H-free a-SiO_xC_y with 9 at.% C (cell composition Si42C10O64), reaction Si-C + H2S → Si-SH + H-C of one molecule with one Si-C bond, single typical site, bond length 1.93 Å, target Si coordination: 2 O and 2 C, leaving C coordination: 4 Si, angles to the bond at C: 108°, 111°, 127° by transition-state theory on r²SCAN+rVV10 (remark: not checked against measurements; the glass is a bond-switching model; rough, as the saddle's unstable mode wasn't resolved; no tunnelling or back reaction) -> log10 of the prefactor in s⁻¹ (including the zero-point term, 25 °C) 9.1, log10 of the rate constant in s⁻¹ (once the molecule is beside the bond, 400 °C) -15.9, log10 of the rate per bond in s⁻¹ (in equilibrium with the gas at 1 bar, 400 °C) -19.3, log10 of the prefactor in s⁻¹ (including the zero-point term, 400 °C) 9.6, log10 of the rate constant in s⁻¹ (once the molecule is beside the bond, 900 °C) -5.0, log10 of the rate per bond in s⁻¹ (in equilibrium with the gas at 1 bar, 900 °C) -9.3